First-principles data

formula, case, functional, remark, result
4H-silicon carbide, "Rh_Si, 4H polytype, charge -1, spin 1, on the hexagonal site of Si, about Cs symmetry, nucleus: C with 3 Si at 1.83 to 1.84 Å and 1 Rh at 2.06 Å, 2.06 Å from the atom with the most spin", r²SCAN on HSE06 geometries, the ground state is unsure; in a test radical the isotropic part was over 25% off the all-electron value, isotropic ¹³C hyperfine coupling a 15.8 MHz; axial ¹³C hyperfine coupling b (A∥ = a + 2b) 7.91 MHz
cubic diamond (carbon), "(Al_C–S_C) defect complex, charge 0, spin 1/2, about Cs symmetry, nucleus: C with 4 C at 1.52 to 1.57 Å, 2.48 Å from the atom with the most spin, mean of 2 alike", HSE06, -, isotropic ¹³C hyperfine coupling a 31.5 MHz; axial ¹³C hyperfine coupling b (A∥ = a + 2b) 0.97 MHz; net spin on the atom (in its Voronoi cell) 0.013 electrons; net s spin on the atom (in its PAW sphere) 0.004 electrons